Calculated properties

DFT (r2SCAN) gives Ag incorporated on the Pt sublattice in Hf5Co2Pt (Fmmm) (1 in 4) a cell length a of 10.05 Å, a length of lattice vector b of 10.08 Å, a unit-cell parameter c of 11.44 Å, an average bond length at the dopant site (10 nearest neighbors) of 3.006 Å and a volume change per atom of 0.716 %.

hybrid DFT (HSE06) predicts that BaNiO2 (P3_121) has an arithmetic mean of the Voigt and Reuss shear moduli of 35.03 GPa, a Young's modulus E in the Hill approximation of 93.17 GPa, an elastic constant C11 of 132.4 GPa, an elastic constant C12 of 71.25 GPa, an elastic constant C13 of 69.83 GPa and an elastic constant C33 of 135.5 GPa.